## Sn2PdRh [Pmc21]
r2SCAN results
second-order elastic constant C44: 71.0 GPa
second-order elastic constant C55: 90.4 GPa
second-order elastic constant C66: 47.7 GPa

## CoTaP2 [Pnma]
r2SCAN results
shortest Co–P bond length: 2.21 Å
shortest Ta–P bond length: 2.51 Å

## Pt2PdTi2 [P4/mbm]
r2SCAN results
shear modulus μ: 40.8 GPa
E-modulus: 114 GPa
Poisson's ratio ν: 0.40
density ρ: 12.3 g/cm3
bulk modulus B: 192 GPa
universal elastic anisotropy index: 6.2

## RbSrCdBr5 [C2/c]
HSE06 results
computed energy band gap: 4.60 eV

## MgAgAs-type PbAuY
r2SCAN results
imaginary dielectric function ε_2 (interband only) at 3 eV: 13
imaginary dielectric function ε_2 (interband only) at 5 eV: 6.9

## Ga2Mg2BaN4 [Cm]
r2SCAN results
shear modulus μ: 81.9 GPa
E-modulus: 203 GPa
Poisson's ratio ν: 0.24
density ρ: 5.27 g/cm3
bulk modulus B: 128 GPa
universal elastic anisotropy index: 0.11

## Sc3IrAl3Si2 [P-62m]
r2SCAN results
lightness (L*): 76
color coordinate a*: 3
CIELAB b*: 0.00
C*_ab: 3

## In2Zn2Ba3Ge4 [P-3m1]
r2SCAN results
absorptance averaged over the solar spectrum in the opaque limit: 53 %
VLT (10 nm film): 28 %
hyperbolic window width: 0.00 eV
average interband ε₂ between 800 and 2500 nm: 13

## CdCs3Br6 [Cmc21]
r²SCAN+rVV10 results
Cd 4d PDOS at E_F (states/eV/Cd atom): 0.00
Br 4p PDOS at E_F (states/eV/Br atom): 0.073

## Sr2Pt4Sn3Bi [P-4m2]
r2SCAN results
⟨V_Bader⟩(Sr): 19.5 Å³
⟨V_Bader⟩(Pt): 27.5 Å³
⟨V_Bader⟩(Sn): 21.5 Å³
⟨V_Bader⟩(Bi): 25.2 Å³

## K2U2PuSe6 [C2/m]
r²SCAN+rVV10 results
volume: 32.4 A^3/atom

## Ba4Ru2WO12 [R3m]
r2SCAN results
W-site V_zz: 12.2 ×10²¹ V/m²
EFG asymmetry parameter η at the W site: 0.00

## TlGd2 [P63/mmc]
r2SCAN results
logarithmic volume derivative of the magnetic moment: 0.07
bulk modulus B: 53.3 GPa

## Pd2TiSb [P4/mmm]
r2SCAN results
lightness (L*): 75
color coordinate a*: -2
CIELAB b*: -1
C*_ab: 2

## GaHg2AgS4 [I-42m]
r²SCAN shifted to the HSE06 gap results
computed blueshift of the absorption onset from the bandgap: 0.08 eV
photon energy at which the direct absorption coefficient reaches 10 μm⁻¹: 2.58 eV
absorption coefficient at 589 nm from direct transitions: 7.4 per μm
ideal solar cell efficiency for a 0.5 μm thick absorber with direct absorption only: 30.9 %

## C11H20N2O3 [P1]
r²SCAN+rVV10 shifted to the HSE06 gap results
refractive index at 589 nm for light polarized at 31° to b: 1.56
n (λ = 589 nm, E at 29° to c): 1.61
refractive index at 589 nm in a direction 52° from the a axis: 1.63

## C8H16HgMnN12S8 [I-4]
r²SCAN+rVV10 results
density ρ: 2.19 g/cm3

## Sn2ScCuS5 [Cmc21]
r2SCAN results
electron occupation of the 3d subshell per copper atom: 9.7
band center ε_3d − E_VBM of occupied Cu states: -2.05 eV
electron occupation of the 3d subshell per scandium atom: 1.7
electron occupation of the 5s subshell per tin atom: 1.5
band center ε_5s − E_VBM of occupied Sn states: -6.92 eV
electron occupation of the 5p subshell per tin atom: 1.8

## MgCa2AsP [Cmc21]
GW (G0W0 from r²SCAN) results
computed energy band gap: 2.60 eV

## Ga4Ru4Sr3 [I-43m]
r2SCAN results
density of states at the Fermi level: 0.30 per eV per atom

## Ba3In2PaO9 [P-3m1]
r2SCAN results
unscreened plasma frequency: 1.13 eV
RMS Fermi velocity: 1.66 ×10⁵ m/s
product of resistivity and mean free path: 72.6 ×10⁻¹⁶ Ω m²
minimum plasma frequency: 0.98 eV
max. plasma freq.: 1.20 eV
ρλ product along the best axis: 65.7 ×10⁻¹⁶ Ω m²

## SnFeMn6N2 [P4/mmm]
r2SCAN results
net spin moment: 1.73 Bohr magnetons per atom

## Pd2La2Si3 [Cmcm]
r2SCAN results
unscreened plasma frequency: 2.21 eV
RMS Fermi velocity: 2.98 ×10⁵ m/s
product of resistivity and mean free path: 33.1 ×10⁻¹⁶ Ω m²
minimum plasma frequency: 1.78 eV
max. plasma freq.: 2.67 eV
ρλ product along the best axis: 24.6 ×10⁻¹⁶ Ω m²

## BaCoCO3F2 [P63]
r²SCAN+U results
m_e* (∥ ab): 6.0 m_0

## ZnRu3Mn3P4 [P-6m2]
r2SCAN results
density of states at the Fermi level: 0.54 per eV per atom

## Cr4V2O9 [P-3c1]
r²SCAN+U results
maximum spin moment within an atomic sphere: 2.41 Bohr magnetons
min E(other magnetic orders) − min E(altermagnetic orders): -2.2 meV per magnetic atom

## FeNiLa2O6 [C2/m]
HSE06 results
computed energy band gap: 0.00 eV

## RhTa2Se6 [C2/m]
r²SCAN+rVV10 results
Rh-site V_zz: 4.23 ×10²¹ V/m²
EFG asymmetry parameter η at the Rh site: 0.62
Ta-site V_zz: -17.9 ×10²¹ V/m²
EFG asymmetry parameter η at the Ta site: 0.46
Ta NQCC (absolute value): 1373 MHz
position of the highest-frequency peak in the tantalum NQR spectrum: 288 MHz

## BiVO(PO4) [P-1]
r²SCAN+U results
volume: 12.9 A^3/atom

## AlNaP2S6 [Fdd2]
r2SCAN results
second-order elastic constant C11: 21.4 GPa
second-order elastic constant C12: 14.6 GPa
second-order elastic constant C13: 12.4 GPa
second-order elastic constant C22: 37.2 GPa
second-order elastic constant C23: 18.6 GPa
second-order elastic constant C33: 82.7 GPa

## Gd2MgO2Se2 [P42/nmc]
r2SCAN results
shortest Gd–O bond length: 2.26 Å
shortest Mg–Se bond length: 2.58 Å

## Pt3Ba4O9 [P1]
r2SCAN results
volume: 15.9 A^3/atom